| compound | symmetry | method | remark | formation energy from the elements [eV/atom] |
|---|---|---|---|---|
| SnGeSe2S2 | P2/m | LDA | - | -0.36 |
| ordered BaI$_{1.25}$Cl$_{0.75}$ | Pm | PET-OMAD-S (machine-learned potential) | - | -2.19 |
| ordered In$_{0.25}$Ga$_{0.75}$Sb | P$\bar{4}$3m | MACE-MPA-0 (machine-learned potential) | - | -0.14 |
| WMoSi4 | I41/amd | PBE | doubtful: it includes the strain energy of another functional's geometry | -0.42 |